Computed values

Crystal & Space group & Case & Method & Remark & Result \\
\hline
rhodium thermal ALD on Rh(211), metal precursor [RhCl(PF3)2]2, co-reactant CH3OH & - & doses: 10 Pa for 2 s then 100 Pa for 10 s, with 5 s purges & a mean-field microkinetic model on r2SCAN+rVV10//rev-vdW-DF2 (worse than guessing on published processes) & this model missed its lab check; every site acts as a step edge in the model; the slab's lower magnetic state isn't used; no growth of Rh; that may be false, as this functional puts deposition too far uphill & net Rh growth per cycle (100 °C) 0.00 atoms/nm²; net Rh growth per cycle (200 °C) 0.00 atoms/nm²; net Rh growth per cycle (300 °C) 0.062 atoms/nm² \\
reactant complex of the gas-phase reaction Hf(CH3O)(MeCp)2(CH3) + B(OH)(OSiH3)2 → Hf(OB(OSiH3)2)(MeCp)2(CH3) + CH3OH & - & singlet; second reactant: a molecular model of boron's hydroxyl; surface modeled: silica & ωB97X-D3(BJ) & - & Hf-O distance (bond that the reaction breaks) 1.99 Å; Hf-O Mayer bond order (bond that the reaction breaks) 0.83; H-O distance (bond that the reaction breaks) 0.98 Å; H-O Mayer bond order (bond that the reaction breaks) 0.83; Hf-O distance (bond that the reaction forms) 3.78 Å; Hf-O Mayer bond order (bond that the reaction forms) 0.06 \\
diffusion of the Ni vacancy in bulk NiAl & - & - & RPBE & the same calculation in r2SCAN missed its lab check & migration barrier 2.38 eV \\
cubic TaN & - & - & PBEsol & not checked against measurements; the phonons aren't converged; the lattice has imaginary phonons at 295 K in one or more functionals & product ρλ of resistivity and mean free path (constant mean free path) 4.59 ×10⁻¹⁶ Ω m² \\
gas-phase dissociative ionization e⁻ + InH3(NCMe) → InH2(NCMe) + H⁺ + 2 e⁻ & - & NCMe: acetonitrile & PBE0-D3(BJ)//ωB97X-D3(BJ) & not checked against measurements & thermochemical threshold energy at 0 K 16.64 eV \\
CaPdIn4 & Cmcm & crystal structure from r2SCAN, cell edges a, c, b in order of increasing length & r2SCAN & - & mean Fermi velocity 9.34 ×10⁵ m/s \\
amorphous InGaZnO_x (In/Ga/Zn molar ratio 3/1/2) & - & Zn atom (neighbours O at 1.91, 1.94, 1.98 and 2.08 Å; nearest metal Ga at 2.88 Å), quenched sample no. 6, free of defects & HSE06 ΔSCF on r2SCAN geometries & not checked against measurements; a learned potential made the glass & core-level Zn 2p binding-energy shift (relative to its element's mean in the defect-free film) -0.30 eV \\
gaseous CuCp(PMe3)⁺ & - & doublet, cation of: (cyclopentadienyl)(trimethylphosphine)copper & ωB97X-D3(BJ) & - & shortest Cu-C distance (center to ligand) 2.189 Å; longest Cu-C distance (center to ligand) 2.271 Å; Cu-P distance 2.227 Å; Cp-Cu-P angle 152 degrees \\